Compound, Symmetry, System, Functional, Distance between O and its 3 nearest Al neighbours [Å], Longitudinal force constant Φ_L(O–Al) for the 3 Al atoms nearest to O [eV/Å²], Distance between O and its 3 nearest Sb neighbours [Å], Longitudinal force constant Φ_L(O–Sb) for the 3 Sb atoms nearest to O [eV/Å²], Interatomic distance r(O–Al) to the 4th closest Al atom [Å], Spring constant along the line from oxygen to the 4th closest aluminum atom [eV/Å²]
aluminum antimonide, "F-43m, #216", "interstitial O, in the q = -2 charge state", DFT-HSE06, 1.85, 7.5, 3.07, 2.3, 3.26, -0.5